First-principles data

TlGa3S4 (I422, tetragonal) | HSE06 | calculated E_gap 0.9 eV
Sc4CP2 (Pbam), (010) surface, 10.3 Å film | r²SCAN | calculated E_gap 0.0 eV
Au3Sb2 (010) surface (Pbam, orthorhombic), 8.4 Å slab | HISS+SOC | calculated E_gap 0.0 eV
CoCr2Se4 (C2/m, monoclinic) | HSE06 | calculated E_gap 0.0 eV
AuAg (P-6m2, hexagonal) | PBEsol | calculated E_gap 0.0 eV
Sr5SSe4 (100) surface (I4/mmm, tetragonal), 8.7 Å slab | HSE06 | calculated E_gap 2.7 eV
MgPb3S2Se2 (R3m), (11-20) surface, 10.3 Å film | PBEsol | calculated E_gap 0.7 eV
CsTlO2 (11-20) surface (R-3m, rhombohedral), 5.3 Å slab | HSE06 | calculated E_gap 3.0 eV
sodium iron trifluoride (Pnma, orthorhombic) | HSE06 | calculated E_gap 3.3 eV
AuAsO4 (100) surface (I-4, tetragonal), 9.0 Å slab | HSE06 | calculated E_gap 3.4 eV
ScPd7Ga2 (100) surface (I4/mmm, tetragonal), 8.0 Å slab | vdW-DF | calculated E_gap 0.0 eV
Fe4Zn3, (001) thin film, t_film ≈ 10 Å, surface ∥ parent {100}_cubic, outermost Zn → Ag | HSE06 | calculated E_gap 0.0 eV